4H-SiC (#186), pair made of vanadium at the Si position and a C vacancy defect, 4H polytype, charge 0, spin 1/2, on the hexagonal site of C and the hexagonal site of Si, about Cs symmetry, nucleus: C with 3 Si at 1.86 to 1.89 Å and 1 V at 2.05 Å, 2.05 Å from the atom with the most spin; DD-PBE0 on HSE06 geometries; ¹³C isotropic hyperfine parameter a_iso: -15.6 MHz; dipolar ¹³C hyperfine coupling constant T (A∥ = a_iso + 2T): -0.60 MHz; local spin population from Voronoi analysis: -0.016 electrons
oxidative addition reaction CoH(PF₃)₃ + CH₄ → CoH₂(CH₃)(PF₃)₃ in the gas phase; ωB97X-D3(BJ); entropy of activation at 298 K with respect to the free reactants (singlet channel, 1 bar standard state): -146.5 J/(mol K); ZPVE term in the enthalpy barrier for the singlet channel with respect to infinitely separated reactants: 1.0 kJ mol⁻¹
isolated Cd atom on substrate-free 1T-PtSe₂ single layer with a cross-layer Se vacancy pair on nearest-neighbour top and bottom sites; rev-vdW-DF2 on r2SCAN+rVV10 geometries (remark: not checked against measurements; leaving the opening costs more); through-plane migration barrier across the sheet from the landing site: 0.98 eV
amorphous InGaZnO_x (In/Ga/Zn molar ratio 1/2/1), In atom (neighbours O at 2.00, 2.07, 2.16, 2.18 and 2.46 Å; nearest metal Ga at 3.09 Å; 5.09 Å from the defect) at an O vacancy holding one H (charge 0; as H on metal; the missing O was bonded to 2 In and 1 Ga; nearest metals Ga at 2.0 Å, In at 2.1 Å, In at 2.2 Å, In at 3.2 Å and Zn at 3.3 Å); HSE06 on r2SCAN geometries (remark: a learned potential made the glass; it may ionize in a larger cell; this form is never the stable one in HSE06); s-projected atomic spin population (PAW sphere): 0.004 electrons; np↑ − np↓ within the atomic PAW sphere: 0.001 electrons; d-projected spin population within the atomic PAW sphere: 0.001 electrons